formula & system & theory & remark & result \\
\hline
amorphous In-Ga-Zn-O (In:Ga:Zn = 1:3:6) & O atom (bonded to 1 Ga and 2 Zn at 1.87 to 1.96 Å), pristine structure from quench run 7 & LAK on r²SCAN geometries & such values missed their lab check; a learned potential made the glass & ¹⁷O NMR quadrupolar coupling parameter C_Q 4.66 MHz \\
amorphous InZnO_x (In/Zn = 2/1) & O atom (bonded to 2 In and 1 Zn at 1.98 to 2.12 Å), pristine structure from quench run 8 & LAK on r²SCAN geometries & such values missed their lab check; a learned potential made the glass & ¹⁷O NMR quadrupolar coupling parameter C_Q 4.09 MHz \\
Ga2O3 in the amorphous phase & O atom (of a hydroxyl; neighbours Ga at 1.89 Å (which has 4 O), Ga at 2.05 Å (5 O); H at 0.985 Å; 0.99 Å from the defect) at interstitial H (charge -1; as a hydroxyl; nearest metals Ga at 2.3 Å, Ga at 2.3 Å, Ga at 2.4 Å, Ga at 2.5 Å and Ga at 2.9 Å) & r2SCAN meta-GGA & such values missed their lab check; a learned potential made the glass; metals trap two of the electrons; includes a lasting rearrangement of the glass; the sign means little, as η is near 1 & ¹⁷O NMR quadrupolar coupling parameter C_Q 5.46 MHz; electric field gradient asymmetry parameter 0.83 \\
amorphous In-Ga-Zn-O (In:Ga:Zn = 3:1:2) & O atom (bonded to 2 In and 1 Zn; 3.94 Å from the defect) at an O vacancy (charge +2; the missing O was bonded to 1 In, 2 Ga and 1 Zn; nearest metals Zn at 2.2 Å, Ga at 2.3 Å, Ga at 2.4 Å, In at 2.5 Å and Zn at 3.4 Å) & r2SCAN meta-GGA & such values missed their lab check; a learned potential made the glass & ¹⁷O NMR quadrupolar coupling parameter C_Q 4.09 MHz; electric field gradient asymmetry parameter 0.02 \\
amorphous In-Ga oxide (In:Ga = 1:2) & O atom (bonded to 1 In and 2 Ga at 1.85 to 2.16 Å) (the lower in coupling of 2 such), defect-free, quenched sample 6 & r²SCAN with semicore states & such values missed their lab check; a learned potential made the glass & ¹⁷O NMR quadrupolar coupling parameter C_Q 3.23 MHz \\
amorphous GaZnO_x (Ga/Zn = 5/1) & O atom (bonded to 3 Ga; 2.72 Å from the defect) at interstitial H (charge -1; as H on metal; nearest metals Zn at 1.7 Å, Ga at 1.7 Å, Zn at 2.8 Å, Ga at 3.1 Å and Ga at 3.1 Å) & LAK on r²SCAN geometries & such values missed their lab check; a learned potential made the glass; usually not the lowest form at this charge & ¹⁷O NMR quadrupolar coupling parameter C_Q 5.06 MHz \\
amorphous In-Ga-Zn-O (In:Ga:Zn = 2:1:2) & O atom (bonded to 3 In and 1 Ga; 3.77 Å from the defect) at interstitial H (charge -1; as a hydroxyl; nearest metals Ga at 2.3 Å, Ga at 2.5 Å, Ga at 2.6 Å, Zn at 2.6 Å and In at 2.6 Å) & HSE06 on r²SCAN geometries & such values missed their lab check; a learned potential made the glass; metals trap two of the electrons, and in HSE06 such forms are almost never as stable as charge +1; includes a lasting rearrangement of the glass & ¹⁷O NMR quadrupolar coupling parameter C_Q 2.64 MHz \\
amorphous Ga-Zn oxide (Ga:Zn = 1:1) & O atom (bonded to 1 Ga and 2 Zn; 2.47 Å from the defect) at an O vacancy holding one H (charge -1; as H on metal; the missing O was bonded to 2 Ga and 2 Zn; nearest metals Ga at 1.1 Å, Ga at 1.7 Å, Zn at 2.3 Å, Zn at 2.4 Å and Zn at 3.5 Å) & LAK on r²SCAN geometries & such values missed their lab check; a learned potential made the glass; metals trap two of the electrons & ¹⁷O NMR quadrupolar coupling parameter C_Q 4.10 MHz \\
amorphous In-Ga-Zn oxide (In:Ga:Zn = 10:1:1) & O atom (bonded to 1 In, 1 Ga and 1 Zn at 1.84 to 2.14 Å), defect-free, quenched sample 5 & r²SCAN with semicore states & such values missed their lab check; a learned potential made the glass; the sign means little, as η is near 1 & ¹⁷O NMR quadrupolar coupling parameter C_Q 3.65 MHz \\
amorphous In-Ga-Zn-O (In:Ga:Zn = 1:1:2) & O atom (bonded to 1 In, 1 Ga and 1 Zn at 1.81 to 2.02 Å), pristine structure from quench run 8 & r²SCAN with semicore states & such values missed their lab check; a learned potential made the glass & ¹⁷O NMR quadrupolar coupling parameter C_Q 5.34 MHz \\
amorphous In-Ga-Zn oxide (In:Ga:Zn = 1:4:1) & O atom (bonded to 3 Ga at 1.86 to 1.89 Å), defect-free, quenched sample 4 & r²SCAN with semicore states & such values missed their lab check; a learned potential made the glass & ¹⁷O NMR quadrupolar coupling parameter C_Q 5.78 MHz \\
amorphous In-Ga-Zn oxide (In:Ga:Zn = 4:2:3) & O atom (bonded to 1 In, 1 Ga and 1 Zn; 2.41 Å from the defect) at interstitial H (charge +1; as a hydroxyl; nearest metals In at 2.6 Å, In at 2.7 Å, In at 2.8 Å, In at 2.9 Å and Ga at 3.1 Å) & HSE06 on r²SCAN geometries & such values missed their lab check; a learned potential made the glass & ¹⁷O NMR quadrupolar coupling parameter C_Q 5.31 MHz \\
amorphous InGaO_x (In/Ga = 2/1) & O atom (bonded to 3 In at 2.07 Å), pristine structure from quench run 6 & LAK on r²SCAN geometries & such values missed their lab check; a learned potential made the glass & ¹⁷O NMR quadrupolar coupling parameter C_Q 5.40 MHz \\
amorphous InGaO_x (In/Ga = 1/5) & O atom (of a hydroxyl; neighbours Ga at 2.00 Å (which has 5 O), In at 2.22 Å (6 O), In at 2.32 Å (5 O); H at 0.991 Å; 0.99 Å from the defect) at interstitial H (charge +1; as a hydroxyl; nearest metals Ga at 2.5 Å, Ga at 2.6 Å, In at 2.8 Å, Ga at 2.8 Å and In at 2.9 Å) & LAK on r²SCAN geometries & such values missed their lab check; a learned potential made the glass & ¹⁷O NMR quadrupolar coupling parameter C_Q -5.24 MHz; electric field gradient asymmetry parameter 0.73 \\
amorphous GaZnO_x (Ga/Zn = 1/5) & O atom (bonded to 2 Ga and 1 Zn; 3.09 Å from the defect) at interstitial H (charge +1; as a hydroxyl; nearest metals Ga at 2.5 Å, Zn at 2.6 Å, Zn at 2.9 Å, Zn at 2.9 Å and Zn at 3.0 Å) & r2SCAN meta-GGA & such values missed their lab check; a learned potential made the glass & ¹⁷O NMR quadrupolar coupling parameter C_Q 4.62 MHz; electric field gradient asymmetry parameter 0.49 \\
amorphous In-Ga-Zn-O (In:Ga:Zn = 2:1:3) & O atom (bonded to 2 In and 2 Zn; 3.77 Å from the defect) at interstitial H (charge +1; as a hydroxyl; nearest metals Ga at 2.4 Å, In at 2.5 Å, Zn at 2.6 Å, Zn at 2.7 Å and In at 3.2 Å) & r2SCAN meta-GGA & such values missed their lab check; a learned potential made the glass; includes a lasting rearrangement of the glass & ¹⁷O NMR quadrupolar coupling parameter C_Q -3.34 MHz; electric field gradient asymmetry parameter 0.61 \\
amorphous In-Zn oxide (In:Zn = 5:1) & O atom (bonded to 4 In at 2.09 to 2.34 Å), defect-free, quenched sample 3 & r²SCAN with semicore states & such values missed their lab check; a learned potential made the glass & ¹⁷O NMR quadrupolar coupling parameter C_Q 2.57 MHz \\
amorphous InZnO_x (In/Zn = 1/2) & O atom (bonded to 1 In and 3 Zn; 3.23 Å from the defect) at an O vacancy (charge 0; the missing O was bonded to 1 In and 3 Zn; nearest metals Zn at 1.5 Å, Zn at 1.7 Å, Zn at 1.8 Å, In at 2.8 Å and In at 2.9 Å) & HSE06 on r²SCAN geometries & such values missed their lab check; a learned potential made the glass & ¹⁷O NMR quadrupolar coupling parameter C_Q 2.69 MHz \\
amorphous InGaO_x (In/Ga = 1/1) & O atom (bonded to 2 In and 1 Ga; 2.86 Å from the defect) at an O vacancy (charge 0; the missing O was bonded to 2 In and 2 Ga; nearest metals Ga at 1.3 Å, In at 1.9 Å, In at 2.2 Å, Ga at 2.6 Å and Ga at 3.6 Å) & HSE06 on r²SCAN geometries & such values missed their lab check; a learned potential made the glass; the sign means little, as η is near 1 & ¹⁷O NMR quadrupolar coupling parameter C_Q 3.95 MHz \\
amorphous In-Ga-Zn-O (In:Ga:Zn = 5:1:6) & O atom (bonded to 3 In and 1 Zn at 2.03 to 2.20 Å), pristine structure from quench run 5 & r²SCAN with semicore states & such values missed their lab check; a learned potential made the glass & ¹⁷O NMR quadrupolar coupling parameter C_Q 1.79 MHz \\
amorphous InGaZnO4 of low density (5.24 g/cm³) & O atom (bonded to 1 Ga and 2 Zn; 3.14 Å from the defect) at an O vacancy (charge +2; the missing O was bonded to 1 In, 1 Ga and 1 Zn; nearest metals Ga at 2.4 Å, In at 2.5 Å, Zn at 2.6 Å, Ga at 2.8 Å and Zn at 3.3 Å) & HSE06 on r²SCAN geometries & such values missed their lab check; a learned potential made the glass & ¹⁷O NMR quadrupolar coupling parameter C_Q 5.11 MHz \\
amorphous GaZnO_x (Ga/Zn = 2/1) & O atom (bonded to 3 Ga; 3.99 Å from the defect) at interstitial H (charge +1; as a hydroxyl; nearest metals Zn at 2.3 Å, Ga at 2.4 Å, Zn at 2.8 Å, Ga at 3.0 Å and Ga at 3.1 Å) & LAK on r²SCAN geometries & such values missed their lab check; a learned potential made the glass & ¹⁷O NMR quadrupolar coupling parameter C_Q 4.69 MHz \\
amorphous InZnO_x (In/Zn = 1/3) & O atom (bonded to 2 In and 2 Zn; 2.66 Å from the defect) at an O vacancy with one H 3.4 Å away (charge -1; as H on metal; the missing O was bonded to 4 Zn; the metals nearest to the vacant site are In at 1.8 Å, Zn at 1.9 Å, Zn at 1.9 Å, Zn at 2.7 Å and Zn at 3.1 Å) & r2SCAN meta-GGA & such values missed their lab check; a learned potential made the glass; it may ionize in a larger cell; metals trap two of the electrons, and in HSE06 such forms are almost never as stable as charge +1; the sign means little, as η is near 1 & ¹⁷O NMR quadrupolar coupling parameter C_Q 2.18 MHz; electric field gradient asymmetry parameter 0.98 \\
amorphous In-Ga-Zn-O (In:Ga:Zn = 1:1:4) & O atom (neighbours Zn at 1.97 Å (which has 4 O), Zn at 2.00 Å (4 O), Zn at 2.05 Å (4 O), Zn at 2.16 Å (3 O); 2.59 Å from the defect) at an O vacancy with one H 2.1 Å away (charge -1; as H on metal; the missing O was bonded to 1 Ga and 2 Zn; the metals nearest to the vacant site are Ga at 1.5 Å, Zn at 1.6 Å, Zn at 1.9 Å, Ga at 3.3 Å and Zn at 3.4 Å) & HSE06 on r²SCAN geometries & such values missed their lab check; a learned potential made the glass; it may ionize in a larger cell; metals trap two of the electrons, and in HSE06 such forms are almost never as stable as charge +1 & ¹⁷O NMR quadrupolar coupling parameter C_Q 3.38 MHz; electric field gradient asymmetry parameter 0.80 \\
amorphous In2O3 & O atom (bonded to 4 In at 2.12 to 2.28 Å) (the higher in coupling of 2 such), defect-free, quenched sample 7 & LAK on r²SCAN geometries & such values missed their lab check; a learned potential made the glass & ¹⁷O NMR quadrupolar coupling parameter C_Q 2.09 MHz \\
amorphous In-Ga-Zn-O (In:Ga:Zn = 2:3:1) & O atom (bonded to 1 In, 1 Ga and 1 Zn; 3.70 Å from the defect) at interstitial H (charge -1; as a hydroxyl; nearest metals Ga at 2.3 Å, Zn at 2.5 Å, Zn at 2.8 Å, Ga at 2.9 Å and In at 2.9 Å) & HSE06 on r²SCAN geometries & such values missed their lab check; a learned potential made the glass; it may ionize in a larger cell; metals trap two of the electrons, and in HSE06 such forms are almost never as stable as charge +1 & ¹⁷O NMR quadrupolar coupling parameter C_Q 4.64 MHz \\
amorphous In-Ga-Zn oxide (In:Ga:Zn = 3:2:1) & O atom (bonded to 4 In; 2.98 Å from the defect) at an O vacancy (charge 0; the missing O was bonded to 3 In; nearest metals In at 1.9 Å, In at 1.9 Å, In at 2.5 Å, In at 3.0 Å and Ga at 3.4 Å) & LAK on r²SCAN geometries & such values missed their lab check; a learned potential made the glass & ¹⁷O NMR quadrupolar coupling parameter C_Q -2.85 MHz \\
amorphous In-Ga-Zn-O (In:Ga:Zn = 3:1:1) & O atom (bonded to 3 In; 3.30 Å from the defect) at an O vacancy (charge 0; the missing O was bonded to 1 In and 2 Ga; nearest metals In at 1.4 Å, Ga at 1.8 Å, Ga at 2.3 Å, In at 3.5 Å and In at 3.5 Å) & HSE06 on r²SCAN geometries & such values missed their lab check; a learned potential made the glass; it may ionize in a larger cell & ¹⁷O NMR quadrupolar coupling parameter C_Q 3.95 MHz \\
amorphous In-Ga-Zn-O (In:Ga:Zn = 1:3:2) & O atom (bonded to 1 In, 2 Ga and 1 Zn; 3.58 Å from the defect) at interstitial H (charge +1; as a hydroxyl; nearest metals Ga at 2.5 Å, Ga at 2.5 Å, Ga at 3.3 Å, Zn at 3.4 Å and Ga at 3.5 Å) & HSE06 on r²SCAN geometries & such values missed their lab check; a learned potential made the glass & ¹⁷O NMR quadrupolar coupling parameter C_Q 3.08 MHz \\
amorphous In-Ga-Zn-O (In:Ga:Zn = 4:1:1) & O atom (bonded to 2 In and 1 Ga at 1.80 to 2.11 Å), pristine structure from quench run 5 & r²SCAN with semicore states & such values missed their lab check; a learned potential made the glass & ¹⁷O NMR quadrupolar coupling parameter C_Q 5.45 MHz \\
amorphous In-Ga-Zn-O (In:Ga:Zn = 1:2:1) & O atom (bonded to 1 In and 2 Ga; 3.30 Å from the defect) at an O vacancy holding one H (charge -1; as H on metal; the missing O was bonded to 1 In, 1 Ga and 1 Zn; nearest metals Ga at 1.8 Å, Zn at 2.1 Å, In at 2.6 Å, Zn at 3.0 Å and Ga at 3.2 Å) & LAK on r²SCAN geometries & such values missed their lab check; a learned potential made the glass; it may ionize in a larger cell; metals trap two of the electrons, and in HSE06 such forms are almost never as stable as charge +1 & ¹⁷O NMR quadrupolar coupling parameter C_Q 5.18 MHz \\